Simulation summary

At the HISS level, V_O near the interface of SiO$_2$ and Si$_3$N$_4$, with SiO$_2$ on top (5.2 Å into the amorphous SiO2 from interface 2, at a site bonded to 2 Si) (remark: one site in one model; not converged with the cell's size; the same calculation in HSE06 missed its lab check) shows a transition level above valence band of amorphous Si3N4 (+2/0) of 0.92 eV.